crystal	symmetry	case	method	remark	result	lab value
TiPBr	-	neutral bromine vacancy defect in a sheet, 36-atom cell	DFT-HSE06	doubtful: the step to a band edge, which was taken from another method's bands, may not hold here	ionization energy 4.70 eV	-
TaNbSe₅	P2/m	-	DFT-r2SCAN	doubtful: it includes the strain energy of another functional's geometry	ΔHf -0.55 eV per atom	-
Li₂CrO₄ (lithium chromate)	Cmcm	vanadium substitutional on chromium, 25% V	AM05	-	computed largest energy gap near the Fermi level 2.367 eV; computed E_gap (HOMO-LUMO) 0.000 eV	-
Ti₆BGa₂	P-62m	-	DFT-PBEsol	-	ΔHf -0.47 eV per atom	-
Cu	Fm-3m	(111) surface, 16.4 Å film	DFT-PBEsol	-	surface energy σ 1.58 J m⁻²	Cu (Fm-3m): mean surface energy 1.75 J/m² (in ultra high vacuum or helium)
WMoS₄	-	vanadium substitutional on molybdenum in a sheet, under +2% of biaxial strain in its plane, 16.7% V	DFT-PBE	doubtful: the k-mesh, or the interpolation on it, may be too coarse	computed largest energy gap near the Fermi level 1.038 eV	-
chalcopyrite CuTlSe₂	-	(110) face, 8.3 Å film	revPBE	doubtful: it includes the strain energy of another functional's geometry	surface energy σ 0.16 J m⁻²	-
TaWC	P3m1	-	DFT (LDA)	-	mean density of states in a window of roughly ±0.2 eV centred on EF 0.325 states/eV per atom; Fermi velocity averaged over the Fermi surface 6.767 10⁵ m/s	-
Hf₃CN₂	P2/m	sulfur substitutional on nitrogen (site 1 of 3), 1 in 8	rSCAN	doubtful: it includes the strain energy of another functional's geometry	substitution energy 2.72 eV	-
InGa₂N₃	P6₃mc	neutral gallium vacancy defect (site 1 of 2), 36-atom cell	DFT-PBEsol	-	mean radial shift ⟨Δr⟩ of the defect's first neighbours (negative if inward) 0.273 Å; maximum host-atom displacement 0.377 Å	-
PdSeS	P2₁/c	(010) face, 11.5 Å film	DFT (LDA)	-	vacuum work function 4.99 eV	-
CuTe (copper(II) telluride)	-	phosphorus substitutional on tellurium in a sheet, 6.25% P	DFT (LDA)	doubtful	vacuum work function 4.56 eV	-
Hf2PtNiGe2	R3m	-	DFT-PBEsol	-	effective mass of electrons 0.79 m₀	-
Ni₂AuInBi	P3m1	(11-20) face, 8.7 Å film	DFT (LDA)	doubtful: it includes the strain energy of another functional's geometry	surface energy σ 1.33 J m⁻²	-
L10 NiPt	P4/mmm	(110) surface, 5.8 Å film	PET-OMat-S (machine-learned potential)	-	surface energy σ 2.17 J m⁻²	-
α-quartz BeF2	P3121	-	DFT-r2SCAN	doubtful	a 4.670 Å; lattice parameter c 5.136 Å; average nearest-neighbor distance 1.546 Å; smallest interatomic separation 1.546 Å	a = 4.75, c = 5.188 Å (quartz type)
cristobalite silicon dioxide	P4₁2₁2	(110) face, 10.5 Å film	DFT (LDA)	-	electron affinity 4.04 eV	SiO2 (phase not stated): electron affinity 0.9 eV
Mn₂IrCoGe₂	P-6m2	-	DFT-PBEsol	-	a 4.151 Å; lattice parameter c 5.183 Å	-
Mg3ZnO4	I4/mmm	(100) surface, 8.5 Å film	DFT-PBE	-	surface energy σ 0.81 J m⁻²	-
δ′-niobium mononitride	P6₃/mmc	neutral nitrogen vacancy defect, 36-atom cell	DFT-PBEsol	-	mean radial shift ⟨Δr⟩ of the defect's first neighbours (negative if inward) 0.003 Å; maximum host-atom displacement 0.031 Å	-
TiOCl (titanium(III) oxychloride)	Pmmn	2D form, 2 layers	rev-vdW-DF2	-	energy of cleavage 0.22 J m⁻²	-
GeSn₂S₃Se₃	Cm	2D form, 2 layers	r2SCAN+rVV10	doubtful	ionization energy 6.03 eV	-
SiC (silicon carbide)	P3m1	(11-20) face, 7.7 Å film	DFT-PBEsol	-	computed E_gap 0.00 eV	bulk SiC (3C): band gap 2.3 eV (indirect; same value listed for 0 K and room temperature)
GdCo₃B₂	P6/mmm	carbon substitutional on boron, 25% C	PBE+U	doubtful	net μ_spin per cell 13.84 μ_B	-